Si(001) with an Ir₂Si overlayer, with segregated Y by r2SCAN with HSE06 band edges (remark: this method failed its lab check) => barrier height ΦBn 0.69 eV, barrier height ΦBp 0.43 eV
Pd(001) on BaWO4(001) (scheelite structure) by r2SCAN+rVV10 with HSE06 band edges => barrier height ΦBn 2.54 eV
TiTc(100) (Pm-3m) on Mg₃NF₃(100) (Pm-3m) by r2SCAN+rVV10 with HSE06 band edges (remark: this method failed a lab check: a barrier's change between two metals on one substrate) => barrier height ΦBn 1.90 eV, barrier height ΦBp 3.58 eV
amorphous HfSrO₃ on InGaP₂ by r2SCAN with hybrid band edges (remark: a learned potential made the glass; this method failed its lab check) => conduction band discontinuity (barrier for electrons) 1.654 eV, valence band discontinuity (barrier for holes) 2.245 eV
GaP(110) with a Zr₅Ge₃ overlayer by r2SCAN with HSE06 band edges (remark: this method failed its lab check) => barrier height ΦBn 0.77 eV, barrier height ΦBp 1.47 eV
Mo(110) on In2O3(0001) (corundum structure) by r2SCAN+rVV10 with HSE06 band edges => barrier height ΦBn -1.29 eV
Bi_Si at the NiSi(010)/Si(001) interface, 1.69·10¹⁴ at./cm² by HSE06 (remark: an idealized interface; the same calculation in r2SCAN failed its lab check) => n-type Schottky barrier height 0.46 eV, ΦBp 0.69 eV
VPd3 on O-terminated diamond(001) by r2SCAN with HSE06 band edges (remark: this method failed its lab check) => barrier height ΦBn 3.31 eV, barrier height ΦBp 1.98 eV
Nb₃Si₂(100) (P4/mbm) on ZnAl₂Se₄(001) (I-4) by r2SCAN+rVV10 with HSE06 band edges (remark: this method failed a lab check: a barrier's change between two metals on one substrate) => barrier height ΦBn 1.24 eV, barrier height ΦBp 1.99 eV
Pt(001) on CaWO4(001) (scheelite structure) by r2SCAN+rVV10 with HSE06 band edges => barrier height ΦBn 2.00 eV
ZnO(0001) with a ZrRuSi overlayer by r2SCAN with HSE06 band edges (remark: this method failed its lab check) => barrier height ΦBn -1.01 eV, barrier height ΦBp 3.51 eV
Ti₂O₃(0001) (R-3c) on BaSe₃(100) (P-42₁m) by r2SCAN+rVV10 with HSE06 band edges (remark: this method failed a lab check: a barrier's change between two metals on one substrate) => barrier height ΦBn 0.35 eV, barrier height ΦBp 1.50 eV